Calculated properties

[HSE06 hybrid DFT] ScIn2Ga2N5 (Imm2): calculated Eg = 1.86 eV
[r2SCAN meta-GGA] Ga2Al8P4Sb5As (C2), +2% (001) biaxial strain: calculated Eg = 0.97 eV